First-principles data

* tetragonal Cu3 Pd1 (I4/mmm, #139): r2SCAN meta-GGA Pd 4d orbital occupancy per atom 9.5, mean energy of the filled palladium 4d states measured from the Fermi level -3.06 eV, Cu 3d orbital occupancy per atom 9.8, mean energy of the filled copper 3d states measured from the Fermi level -2.60 eV
* monoclinic Sn3 Zr2 (C2/m, #12): r2SCAN meta-GGA total DOS at the Fermi energy calculated with SOC 0.38 per eV per atom